Relaxed structures from a DFT study of a Ge vacancy near the interface of pseudomorphic Ge on Si(001)

They can include metastable forms and reference structures, such as a clean host or a free molecule. Learned potentials proposed many of the starting structures, and made any amorphous part.

A periodic cell (Ge239Si240), relaxed in HSE06:
479
Lattice="12.174 12.174 0 -12.174 12.174 0 0 0 33.8162" pbc="T T T"
Ge -0.61 1.827 0.701
Ge 3.042 3.043 0.702
Ge -1.828 5.48 0.701
Ge 1.826 6.697 0.702
Ge -6.698 7.912 0.701
Ge 5.478 7.914 0.702
Ge -3.045 9.13 0.699
Ge 9.131 9.13 0.701
Ge 0.61 10.348 0.697
Ge -7.915 11.563 0.701
Ge 4.261 11.568 0.701
Ge -4.263 12.783 0.697
Ge 7.913 12.785 0.701
Ge -0.608 14.001 0.699
Ge 3.044 15.219 0.701
Ge -5.479 16.435 0.701
Ge 6.696 16.438 0.701
Ge -1.825 17.651 0.701
Ge 1.825 18.867 0.701
Ge 0.607 22.52 0.701
Ge -0.002 0 2.164
Ge -1.221 3.653 2.166
Ge 2.434 4.87 2.167
Ge -6.09 6.088 2.168
Ge 6.087 6.088 2.167
Ge -2.438 7.306 2.167
Ge 1.216 8.524 2.165
Ge -7.306 9.737 2.167
Ge 4.869 9.742 2.166
Ge -3.656 10.956 2.162
Ge 8.522 10.957 2.164
Ge 0.002 12.175 2.162
Ge -8.523 13.389 2.166
Ge 3.653 13.394 2.167
Ge -4.869 14.607 2.165
Ge 7.305 14.613 2.165
Ge -1.215 15.826 2.167
Ge 2.436 17.043 2.168
Ge -2.433 19.478 2.166
Ge 1.216 20.692 2.165
Ge -3.045 3.044 3.631
Ge 0.605 4.26 3.626
Ge 4.26 5.479 3.627
Ge -4.264 6.696 3.63
Ge -0.611 7.915 3.624
Ge 3.041 9.136 3.625
Ge -5.478 10.343 3.627
Ge 6.696 10.352 3.625
Ge -1.827 11.566 3.616
Ge 10.347 11.566 3.626
Ge -10.35 12.779 3.625
Ge 1.824 12.788 3.627
Ge -6.695 13.996 3.625
Ge 5.479 14.007 3.626
Ge -3.042 15.216 3.624
Ge 0.611 16.435 3.63
Ge 4.26 17.653 3.632
Ge -4.259 18.871 3.626
Ge -0.608 20.087 3.631
Ge 3.041 21.298 3.626
Ge 1.214 2.432 5.085
Ge -3.659 4.87 5.092
Ge -0.004 6.088 5.085
Ge 3.65 7.309 5.084
Ge -4.87 8.52 5.096
Ge 7.307 8.525 5.085
Ge -1.225 9.743 5.082
Ge -9.744 10.949 5.084
Ge 2.431 10.963 5.087
Ge -6.085 12.169 5.087
Ge 6.09 12.182 5.084
Ge -2.428 13.388 5.082
Ge 9.736 13.388 5.091
Ge 1.216 14.611 5.096
Ge -7.304 15.822 5.084
Ge 4.867 15.828 5.096
Ge -3.65 17.043 5.085
Ge 0.005 18.261 5.092
Ge 3.653 19.478 5.096
Ge -1.216 21.917 5.091
Ge 3.041 3.041 6.543
Ge -1.83 5.481 6.55
Ge 1.822 6.7 6.543
Ge 5.479 7.917 6.543
Ge 0.595 10.362 6.542
Ge -7.916 11.551 6.54
Ge 4.262 11.58 6.54
Ge -4.249 12.77 6.542
Ge -5.476 16.431 6.543
Ge -1.823 17.65 6.55
Ge -0.61 1.819 6.551
Ge -6.694 7.91 6.562
Ge -3.04 9.127 6.558
Ge 9.131 9.138 6.551
Ge 7.912 12.781 6.559
Ge -0.614 14.004 6.558
Ge 3.041 15.222 6.562
Ge 6.693 16.432 6.563
Ge 1.827 18.874 6.563
Ge 0.608 22.525 6.559
Ge 0 0.002 8.026
Ge -1.226 3.649 8.001
Ge 2.439 4.873 7.998
Ge -6.084 6.084 8.029
Ge 6.081 6.084 7.998
Ge -2.428 7.303 8.024
Ge 1.202 8.534 7.992
Ge -7.305 9.739 8.021
Ge 4.877 9.756 7.992
Ge -3.646 10.953 8.023
Ge 8.52 10.956 8.026
Ge -0.008 12.178 8.023
Ge -8.531 13.375 7.992
Ge 3.651 13.393 8.021
Ge -4.856 14.598 7.992
Ge 7.302 14.603 8.026
Ge -1.226 15.829 8.024
Ge 2.431 17.047 8.029
Ge -2.428 19.483 8.001
Ge 1.218 20.702 8.026
Ge 0.604 4.263 9.448
Ge 3.033 9.166 9.424
Ge -6.687 13.965 9.424
Ge -4.258 18.868 9.448
Ge -3.039 3.042 9.482
Ge 4.26 5.479 9.465
Ge -4.252 6.694 9.491
Ge -0.596 7.917 9.486
Ge -9.131 9.143 9.493
Ge -5.476 10.345 9.483
Ge 6.689 10.339 9.484
Ge -1.827 11.566 9.499
Ge 10.347 11.566 9.492
Ge -10.342 12.792 9.484
Ge 1.822 12.786 9.483
Ge 5.478 13.989 9.493
Ge -3.058 15.215 9.486
Ge 0.598 16.437 9.491
Ge 4.26 17.653 9.494
Ge -0.615 20.089 9.482
Ge 1.223 2.463 10.927
Ge 0.022 6.075 10.929
Ge 3.637 7.352 10.868
Ge -4.87 8.522 10.95
Ge 7.297 8.494 10.927
Ge 2.438 10.956 10.939
Ge -6.092 12.176 10.938
Ge 1.216 14.609 10.95
Ge -7.291 15.779 10.869
Ge -3.676 17.057 10.929
Ge -3.629 4.869 10.952
Ge -1.206 9.736 10.96
Ge -9.744 10.972 10.959
Ge 6.09 12.159 10.959
Ge -2.448 13.395 10.96
Ge 9.754 13.401 10.953
Ge 4.879 15.822 10.953
Ge -0.024 18.263 10.952
Ge 3.641 19.484 10.953
Ge -1.234 21.904 10.953
Ge -0.58 1.848 12.409
Ge 3.065 3.098 12.369
Ge -1.791 5.49 12.411
Ge 1.877 6.671 12.368
Ge -6.705 7.931 12.413
Ge 5.456 7.859 12.369
Ge -3.048 9.144 12.415
Ge 9.101 9.109 12.409
Ge 0.638 10.32 12.424
Ge 4.264 11.525 12.421
Ge -7.918 11.606 12.421
Ge -4.292 12.812 12.424
Ge 7.927 12.784 12.41
Ge -0.606 13.987 12.415
Ge 3.051 15.201 12.413
Ge 6.713 16.444 12.411
Ge -5.531 16.461 12.368
Ge -1.862 17.641 12.41
Ge 1.808 18.861 12.411
Ge 0.593 22.522 12.41
Ge 2.932 5.039 13.838
Ge 5.588 5.919 13.838
Ge 0.005 0.011 13.87
Ge -1.019 3.725 13.874
Ge -6.086 6.101 13.868
Ge -2.421 7.318 13.87
Ge 1.261 8.463 13.866
Ge 4.872 9.664 13.865
Ge -7.348 9.76 13.871
Ge 8.515 10.947 13.87
Ge -3.675 10.979 13.871
Ge 0.021 12.153 13.871
Ge 3.694 13.372 13.871
Ge -8.526 13.467 13.865
Ge 7.39 14.637 13.869
Ge -4.915 14.669 13.866
Ge -1.233 15.814 13.87
Ge 2.432 17.03 13.868
Ge -2.634 19.407 13.874
Ge 1.13 20.668 13.869
Ge -2.92 3.106 15.315
Ge 0.928 4.37 15.29
Ge -4.268 6.753 15.323
Ge -0.584 7.904 15.329
Ge 6.686 10.322 15.323
Ge -5.542 10.466 15.329
Ge -1.827 11.566 15.325
Ge 10.347 11.566 15.322
Ge 1.888 12.665 15.329
Ge -10.34 12.81 15.323
Ge 5.537 14.007 15.322
Ge -3.07 15.227 15.329
Ge 0.614 16.379 15.323
Ge 4.26 17.653 15.323
Ge -4.582 18.761 15.29
Ge -0.734 20.025 15.315
Ge 2.983 21.298 15.322
Ge 3.149 8.815 15.353
Ge -6.803 14.316 15.353
Ge 1.266 2.481 16.787
Ge -3.634 4.908 16.779
Ge 0.067 6.083 16.788
Ge 3.812 6.826 16.834
Ge 7.255 8.477 16.787
Ge -4.898 8.603 16.781
Ge -1.209 9.735 16.783
Ge 2.505 10.765 16.773
Ge -9.754 10.971 16.784
Ge 6.101 12.161 16.784
Ge -6.159 12.366 16.773
Ge -2.445 13.397 16.783
Ge 9.759 13.412 16.781
Ge 1.244 14.529 16.781
Ge 4.883 15.824 16.781
Ge -7.466 16.306 16.834
Ge -3.721 17.048 16.788
Ge -0.019 18.223 16.779
Ge 3.637 19.481 16.781
Ge -1.239 21.893 16.781
Si -0.585 1.855 18.174
Si 3.051 3.097 18.233
Si -1.792 5.482 18.175
Si 1.866 6.664 18.233
Si -6.707 7.932 18.183
Si 5.469 7.86 18.232
Si -3.047 9.146 18.184
Si 0.63 10.319 18.186
Si 4.272 11.529 18.185
Si -7.926 11.603 18.185
Si -4.284 12.812 18.186
Si 7.925 12.787 18.181
Si -0.607 13.985 18.185
Si 3.053 15.199 18.183
Si 6.71 16.444 18.18
Si -5.52 16.467 18.233
Si -1.862 17.65 18.175
Si 1.81 18.862 18.18
Si -3.069 21.276 18.174
Si 0.595 22.518 18.181
Si 0.002 0.012 19.525
Si -1.218 3.657 19.547
Si -6.084 6.098 19.529
Si -2.423 7.309 19.525
Si -7.306 9.764 19.531
Si 8.518 10.945 19.525
Si -3.664 10.973 19.531
Si 0.011 12.159 19.531
Si 3.652 13.368 19.531
Si 7.305 14.61 19.535
Si -1.231 15.822 19.525
Si 2.43 17.034 19.529
Si -2.436 19.475 19.548
Si 1.215 20.695 19.535
Si 2.395 4.859 19.623
Si 1.241 8.512 19.553
Si 4.862 9.714 19.553
Si -8.516 13.417 19.553
Si -4.895 14.62 19.553
Si -6.048 18.272 19.623
Si 4.26 5.479 20.93
Si -4.252 6.696 20.886
Si -0.603 7.908 20.896
Si -9.131 9.14 20.889
Si 3.044 9.133 20.924
Si 6.699 10.337 20.896
Si -5.479 10.353 20.897
Si -1.827 11.566 20.887
Si 10.347 11.566 20.882
Si -10.352 12.794 20.896
Si 1.826 12.779 20.897
Si -6.698 13.998 20.924
Si 5.477 13.991 20.889
Si -3.051 15.223 20.896
Si 9.127 15.216 20.898
Si 0.598 16.435 20.886
Si 4.26 17.653 20.885
Si -0.607 20.089 20.898
Si 0.576 4.253 20.953
Si -4.229 18.879 20.954
Si -4.865 8.521 22.247
Si -1.218 9.739 22.248
Si -2.436 13.392 22.248
Si 1.212 14.61 22.247
Si 4.866 15.823 22.244
Si 3.654 19.482 22.244
Si 1.206 2.423 22.28
Si -3.655 4.871 22.252
Si -0.016 6.094 22.281
Si 3.652 7.306 22.279
Si 7.314 8.534 22.28
Si -9.74 10.964 22.25
Si 2.432 10.962 22.268
Si -6.086 12.169 22.268
Si 6.087 12.167 22.25
Si 9.735 13.386 22.251
Si -7.305 15.826 22.279
Si -3.638 17.037 22.281
Si 0.001 18.261 22.252
Si -1.215 21.92 22.251
Si -0.62 1.815 23.626
Si 3.038 3.04 23.627
Si -1.841 5.481 23.627
Si 1.82 6.698 23.627
Si -6.694 7.912 23.605
Si 5.482 7.918 23.628
Si -3.043 9.131 23.61
Si 9.141 9.143 23.626
Si 0.603 10.35 23.616
Si -7.917 11.564 23.617
Si 4.263 11.567 23.617
Si -4.256 12.781 23.616
Si 7.911 12.78 23.611
Si -0.611 14.001 23.61
Si 3.04 15.219 23.605
Si -5.474 16.433 23.628
Si 6.691 16.434 23.606
Si -1.813 17.65 23.627
Si 1.829 18.871 23.606
Si 0.609 22.525 23.611
Si -1.223 3.65 24.975
Si 2.43 4.869 24.979
Si 6.09 6.088 24.979
Si -2.443 7.309 24.978
Si 1.213 8.526 24.978
Si -7.305 9.736 24.968
Si 4.87 9.744 24.979
Si -3.65 10.955 24.971
Si 8.524 10.963 24.98
Si -0.004 12.176 24.971
Si 12.17 12.168 24.98
Si -8.523 13.388 24.979
Si 3.652 13.395 24.968
Si -4.866 14.605 24.978
Si 7.303 14.609 24.966
Si -1.21 15.822 24.978
Si 2.436 17.045 24.966
Si 6.084 18.26 24.966
Si -2.43 19.481 24.975
Si 1.218 20.696 24.966
Si 0.604 4.259 26.333
Si 4.26 5.479 26.332
Si -4.268 6.698 26.331
Si -0.613 7.915 26.332
Si 3.042 9.134 26.332
Si -5.479 10.348 26.326
Si 6.697 10.35 26.334
Si -1.827 11.566 26.331
Si 10.347 11.566 26.34
Si -10.35 12.781 26.334
Si 1.826 12.783 26.326
Si -6.695 13.997 26.332
Si 5.478 14.003 26.327
Si -3.041 15.216 26.332
Si 9.126 15.217 26.331
Si 0.615 16.433 26.331
Si 4.26 17.653 26.326
Si -4.257 18.872 26.333
Si -0.605 20.088 26.331
Si 3.043 21.302 26.327
Si 1.215 2.434 27.689
Si -3.655 4.871 27.686
Si -0.003 6.088 27.688
Si 3.651 7.306 27.688
Si -4.875 8.524 27.688
Si 7.306 8.523 27.689
Si -1.219 9.741 27.689
Si -9.74 10.954 27.687
Si 2.434 10.96 27.688
Si -6.088 12.172 27.688
Si 6.087 12.177 27.687
Si -2.435 13.39 27.689
Si 9.738 13.394 27.691
Si 1.221 14.608 27.688
Si -7.305 15.826 27.688
Si 4.87 15.828 27.685
Si -3.65 17.044 27.688
Si 0.002 18.26 27.686
Si 3.65 19.477 27.685
Si -1.218 21.911 27.691
Si -0.61 1.828 29.048
Si 3.042 3.044 29.044
Si -1.829 5.479 29.044
Si 1.825 6.696 29.044
Si -6.7 7.914 29.044
Si 5.478 7.913 29.044
Si -3.046 9.132 29.044
Si 9.13 9.129 29.048
Si 0.609 10.349 29.045
Si -7.915 11.564 29.044
Si 4.261 11.567 29.044
Si -4.262 12.782 29.045
Si 7.912 12.784 29.046
Si -0.607 13.999 29.044
Si 3.046 15.217 29.044
Si -5.478 16.435 29.044
Si 6.694 16.436 29.044
Si -1.825 17.652 29.044
Si 1.826 18.869 29.044
Si 0.608 22.521 29.046
Si -0.001 0 30.402
Si -1.218 3.655 30.403
Si 2.434 4.871 30.402
Si -6.089 6.088 30.401
Si 6.087 6.087 30.402
Si -2.437 7.306 30.401
Si 1.218 8.523 30.402
Si -7.308 9.739 30.402
Si 4.87 9.74 30.401
Si -3.654 10.956 30.402
Si 8.521 10.957 30.402
Si 0.001 12.175 30.402
Si -8.524 13.391 30.401
Si 3.654 13.392 30.402
Si -4.871 14.609 30.401
Si 7.304 14.611 30.402
Si -1.217 15.825 30.401
Si 2.435 17.043 30.401
Si -2.435 19.476 30.403
Si 1.216 20.694 30.402
Si -3.044 3.046 31.76
Si 0.608 4.263 31.761
Si 4.26 5.479 31.76
Si -4.263 6.697 31.758
Si -0.61 7.914 31.759
Si 3.045 9.131 31.759
Si -5.481 10.348 31.759
Si 6.696 10.348 31.761
Si -1.827 11.566 31.759
Si 10.347 11.566 31.761
Si -10.349 12.783 31.761
Si 1.827 12.783 31.759
Si -6.698 14 31.759
Si 5.479 14.001 31.761
Si -3.044 15.217 31.759
Si 0.609 16.434 31.758
Si 4.26 17.653 31.759
Si -4.262 18.868 31.761
Si -0.609 20.085 31.76
Si 3.041 21.304 31.761
Si 1.216 2.436 33.112
Si -3.653 4.872 33.111
Si -0.001 6.089 33.113
Si 3.652 7.305 33.113
Si -4.872 8.522 33.112
Si 7.304 8.521 33.112
Si -1.218 9.74 33.111
Si -9.741 10.956 33.113
Si 2.437 10.957 33.111
Si -6.09 12.174 33.111
Si 6.088 12.175 33.113
Si -2.435 13.391 33.111
Si 9.738 13.393 33.111
Si 1.219 14.609 33.112
Si -7.306 15.826 33.113
Si 4.87 15.828 33.112
Si -3.652 17.042 33.113
Si 0 18.259 33.111
Si 3.65 19.478 33.112
Si -1.218 21.912 33.111
